β-TiCl3 in P63/mcm / Boltzmann equation in r²SCAN+U+rVV10 / κ_C/(κ_P + κ_C) at T = 300 K (r2SCAN+U phonon BTE) 2.28 % / average frequency-normalised phonon broadening at 300 K from r2SCAN+U Boltzmann transport calculations 3.34 %
Rb3AgAu3 in Cmcm / r²SCAN / heat of formation -0.26 eV/atom
hafnon (HfSiO4) / r²SCAN, of the electrons alone, at long wavelengths / birefringence δ 0.052 / refractive index 1.925
CrTiN2 in Cmcm / r²SCAN, harmonic / r2SCAN maximum zone-center phonon frequency without the nonanalytic correction 666 cm-1 / largest imaginary phonon frequency (r2SCAN, given as negative, 0 if none) -111 cm-1 / min ω_opt(Γ) (r2SCAN, < 0 if imaginary) -111 cm-1 / r²SCAN maximum phonon frequency ω_max 676 cm-1 / DFT (r2SCAN) frequency of the lowest-lying period-doubling lattice mode (imaginary taken as negative) -57 cm-1
Ag2HgSiSe3S in Cm / r²SCAN+rVV10 with independent particles and HSE06's gap, where absorption reaches 1 per μm (remark: by direct transitions alone, 0.14 eV above the indirect gap) / E(α = 1 μm⁻¹) 1.36 eV
RbCuS in P63/mmc / HSE / cell volume per atom 23.8 Å³/atom
PbSn7O16 in Fmmm / r²SCAN+rVV10 / heat of formation -1.83 eV/atom
LiMgAlO3 in Imm2, temperature: 300 / r²SCAN / lattice thermal conductivity κ_L in the c direction at 300 K from the phonon BTE with the r2SCAN functional 16.63 W/mK
Cr3Re2C4 in R3m / GGA-PBEsol / heat of formation -0.07 eV/atom
CoAsS (010) surface in Pbca, non-spin-polarized / r²SCAN / surface formation energy 1.08 J/m²
KCuO2 in Cmcm / r²SCAN+U / modulus of rigidity 19 GPa / E 49 GPa
MgMnPt2O6 in R3 / r²SCAN+U / total magnetic moment per atom 0.00 μ_B/atom
Ru4RhPdAg6Zn3Ge2Si in P4mm / r²SCAN, harmonic / min ω_opt(Γ) (r2SCAN, < 0 if imaginary) -18 cm-1 / r2SCAN maximum zone-center phonon frequency without the nonanalytic correction 379 cm-1 / DFT (r2SCAN) frequency of the lowest-lying period-doubling lattice mode (imaginary taken as negative) -56 cm-1 / largest imaginary phonon frequency (r2SCAN, given as negative, 0 if none) -56 cm-1 / r²SCAN maximum phonon frequency ω_max 379 cm-1
BeScAlTiO6 in P212121, temperature: 300 / r²SCAN / lattice thermal conductivity κ_L in the c direction at 300 K from the phonon BTE with the r2SCAN functional 9.50 W/mK
Cs2LiCu5Se6 in P42/nnm / GGA-PBEsol / modulus of rigidity 14 GPa / E 40 GPa
Zn8Zr7TiN16 in Pm / r²SCAN / bulk modulus B 145 GPa